Calculated properties

crystal & system & theory & remark & ruthenium–hydrogen bond length [Å] & Ru-Ru bond length (min) [Å] & maximum Ru–Ru bond length [Å] & interatomic distance of the Ru-Si bond (substrate to adsorbate) [Å] \\
\hline
Ru(0001) with a quarter monolayer of atomic oxygen adsorbed at hcp hollows in a (2×2) arrangement & surface Ru atom (bonded to H and 9 Ru, and to Si of the adsorbate; 1.1 Å below the adsorbate-free surface's top heavy atom) beside reacted SiHCl3 (split into Cl2Si (on O and Ru), H (on Ru) and Cl (on Ru)), coverage 0.99 per nm² & r2SCAN+rVV10 & other products may be lower & 1.81 & 2.61 & 2.75 & 2.38 \\